With a learned potential, on slabs that it relaxed and DFT didn't, we obtain for BaMgSiO4 (P213) a ⟨γ⟩_Wulff (MLIP-relaxed slabs, not DFT-relaxed) of 0.79 J/m², a fractional contribution of the dominant facet family to the Wulff surface area, using MLFF-relaxed rather than DFT-relaxed slabs of 98 %, an equilibrium crystal shape (ECS) flatness (slabs relaxed by ML potential, not DFT) of 1, an elongation of the equilibrium crystal shape from slabs relaxed with a machine-learned potential rather than DFT of 1 and a sphericity Ψ of the Wulff construction from slabs optimized with a machine-learned interatomic potential and not with DFT of 0.85.
Calculations on Sr5Si2IF (I4/mcm) (face: (0 0 1)) with a learned potential, on slabs that it relaxed and DFT didn't yield a ⟨γ⟩_Wulff (MLIP-relaxed slabs, not DFT-relaxed) of 0.55 J/m², a fractional contribution of the dominant facet family to the Wulff surface area, using MLFF-relaxed rather than DFT-relaxed slabs of 32 %, an equilibrium crystal shape (ECS) flatness (slabs relaxed by ML potential, not DFT) of 1.52, an elongation of the equilibrium crystal shape from slabs relaxed with a machine-learned potential rather than DFT of 1, a sphericity Ψ of the Wulff construction from slabs optimized with a machine-learned interatomic potential and not with DFT of 0.92 and an A({001})/A_total in the Wulff construction (slabs relaxed by MLIP only, not DFT) of 31 %.
Calculations on Bi3Al5O12 (Ia-3d) with a learned potential, on slabs that it relaxed and DFT didn't yield a ⟨γ⟩_Wulff (MLIP-relaxed slabs, not DFT-relaxed) of 1.36 J/m², a fractional contribution of the dominant facet family to the Wulff surface area, using MLFF-relaxed rather than DFT-relaxed slabs of 88 %, an equilibrium crystal shape (ECS) flatness (slabs relaxed by ML potential, not DFT) of 1, an elongation of the equilibrium crystal shape from slabs relaxed with a machine-learned potential rather than DFT of 1 and a sphericity Ψ of the Wulff construction from slabs optimized with a machine-learned interatomic potential and not with DFT of 0.97.
Calculations on monoclinic KCa2PdSbO6 (C2/c) with a learned potential, on slabs that it relaxed and DFT didn't yield a ⟨γ⟩_Wulff (MLIP-relaxed slabs, not DFT-relaxed) of 0.99 J/m², a fractional contribution of the dominant facet family to the Wulff surface area, using MLFF-relaxed rather than DFT-relaxed slabs of 42 %, an equilibrium crystal shape (ECS) flatness (slabs relaxed by ML potential, not DFT) of 1.12, an elongation of the equilibrium crystal shape from slabs relaxed with a machine-learned potential rather than DFT of 1.38 and a sphericity Ψ of the Wulff construction from slabs optimized with a machine-learned interatomic potential and not with DFT of 0.91.
With a learned potential, on slabs that it relaxed and DFT didn't, we obtain for CsZr8W60Bi8 (P4/mmm) a ⟨γ⟩_Wulff (MLIP-relaxed slabs, not DFT-relaxed) of 0.51 J/m², a fractional contribution of the dominant facet family to the Wulff surface area, using MLFF-relaxed rather than DFT-relaxed slabs of 89 %, an equilibrium crystal shape (ECS) flatness (slabs relaxed by ML potential, not DFT) of 16.24, an elongation of the equilibrium crystal shape from slabs relaxed with a machine-learned potential rather than DFT of 1 and a sphericity Ψ of the Wulff construction from slabs optimized with a machine-learned interatomic potential and not with DFT of 0.34.
Calculations on Ta3AlC2 (P63/mmc) (face: (0 0 1)) with a learned potential, on slabs that it relaxed and DFT didn't yield a ⟨γ⟩_Wulff (MLIP-relaxed slabs, not DFT-relaxed) of 2.78 J/m², a fractional contribution of the dominant facet family to the Wulff surface area, using MLFF-relaxed rather than DFT-relaxed slabs of 40 %, an equilibrium crystal shape (ECS) flatness (slabs relaxed by ML potential, not DFT) of 1, an elongation of the equilibrium crystal shape from slabs relaxed with a machine-learned potential rather than DFT of 1.11, a sphericity Ψ of the Wulff construction from slabs optimized with a machine-learned interatomic potential and not with DFT of 0.93 and an A({001})/A_total in the Wulff construction (slabs relaxed by MLIP only, not DFT) of 18 %.
Calculations on rhombohedral CaNi3O7 (R-3) with a learned potential, on slabs that it relaxed and DFT didn't yield a ⟨γ⟩_Wulff (MLIP-relaxed slabs, not DFT-relaxed) of 1.08 J/m², a fractional contribution of the dominant facet family to the Wulff surface area, using MLFF-relaxed rather than DFT-relaxed slabs of 35 %, an equilibrium crystal shape (ECS) flatness (slabs relaxed by ML potential, not DFT) of 1.9, an elongation of the equilibrium crystal shape from slabs relaxed with a machine-learned potential rather than DFT of 1 and a sphericity Ψ of the Wulff construction from slabs optimized with a machine-learned interatomic potential and not with DFT of 0.89.
With a learned potential, on slabs that it relaxed and DFT didn't, we obtain for trigonal SrCu2SiSe4 (P3121) a ⟨γ⟩_Wulff (MLIP-relaxed slabs, not DFT-relaxed) of 0.52 J/m², a fractional contribution of the dominant facet family to the Wulff surface area, using MLFF-relaxed rather than DFT-relaxed slabs of 35 %, an equilibrium crystal shape (ECS) flatness (slabs relaxed by ML potential, not DFT) of 1, an elongation of the equilibrium crystal shape from slabs relaxed with a machine-learned potential rather than DFT of 1.08 and a sphericity Ψ of the Wulff construction from slabs optimized with a machine-learned interatomic potential and not with DFT of 0.94.